Computed values

r2SCAN+D3(BJ) predicts that Hf$_2$ZrSnS$_7$Te (Cm) (1 + 1 superlattice) has a formation energy of -1.43 eV per atom.